DFT results

Formula & Space group & Functional & Remark & Energy of formation [eV per atom] \\
\hline
MgSiP$_{2}$ & Pna2$_{1}$, orthorhombic & PBE & doubtful: it includes the strain energy of another functional's geometry & -0.44 \\